Computed values

r2SCAN+rVV10 predicts that La6ThIn in Fm-3m, no. 225 has a net moment of 0.00 μB/atom.

r2SCAN+D4 gives Hg2TaOF5 in P-1, no. 2 a net moment of 0.00 μB/atom.

r2SCAN+rVV10 predicts that NaPb2Br5 in C2/c, no. 15 has a net moment of 0.00 μB/atom.

r²SCAN predicts that Mg2RuH6 in Fm-3m has a net moment of 0.00 μB/atom.